According to MACE-MPA-0 (machine-learned potential), BaSc2HfO6 in P4/mmm has a frequency of the lowest Γ-point optical mode (negative values denote imaginary frequencies) of -252.0 cm⁻¹.